Simulation summary

We ran CCSD(T) with a fixed core hole on r2SCAN+rVV10 geometries on an Al atom (bonded to 2 C and Cl) of gaseous chlorodimethylaluminium (AlMe2Cl) (one molecule in free space) (remark: its lab check passed, but lacked some of these elements) and found that its Al 2p3/2 core-level shift with respect to Al bound to 3 Cl atoms in gaseous AlCl3 is -2.13 eV.